Simulation summary

## orthorhombic C3Ta2V(010) in No. 71, thickness t = 4.4 Å
DFT (PBE) results
remark: doubtful
electronic density of states near the Fermi level (within about 0.2 eV): 0.412 states/eV per atom

## trigonal C3NbTa2(10-10) in No. 164, thickness t = 10.9 Å
rev-vdW-DF2 results
electronic density of states near the Fermi level (within about 0.2 eV): 0.418 states/eV per atom

## Ti4Ge3Si5 in C2, neutral Ti vacancy (site 2 of 3), 36-atom cell, from the pure elements
SevenNet-0 (machine-learned potential) results
ΔEf: 2.61 eV

## W2Mo2SeS3Te4, sheet
Stillinger-Weber (force field) results
mixing enthalpy ΔH_mix with respect to WMoS2Te2 and WMoSe2Te2 in the same 2D structure: 0.900 meV/atom

## Mo2S6W, sheet
PET-OMat-S (machine-learned potential) results
enthalpy of formation: -0.88 eV/atom

## antifluorite Ir2P(111), thickness t = 19.4 Å
DFT (PBE) results
⟨dNN⟩: 2.406 Å
distance between the top and bottom atomic planes of the slab: 17.54 Å
shortest interatomic distance d_min: 2.388 Å

## monoclinic ordered Mg0.5Zn0.5Cl2 in No. 10
PBE+D3(BJ) results
average interlayer spacing: 5.831 Å

## tetragonal BeP2Sn(110) in No. 122, thickness t = 9.5 Å
DFT (PBEsol) results
⟨dNN⟩: 2.232 Å
distance between the top and bottom atomic planes of the slab: 8.139 Å
shortest interatomic distance d_min: 2.114 Å

## monoclinic As4KRbRe4 in No. 12
PET-OMat-S (machine-learned potential) results
remark: doubtful: it relaxed to a cell whose proportions differ from the given one's by over 8%
softest optical mode frequency at q = 0 (negative if unstable): 49.30 cm-1

## Cs2CdCl2F2 in I4/mmm
DFT-LDA results
remark: doubtful: it includes the strain energy of another functional's geometry
enthalpy of formation: -2.14 eV/atom

## trigonal ordered In0.5Ga0.5Se in No. 164, sheet, 2 ML
HSE06@PBE results
ionisation energy: 5.85 eV

## monoclinic Al4AsGaP4(010) in No. 8, thickness t = 3.9 Å
DFT (PBE) results
calculated band-gap energy: 2.11 eV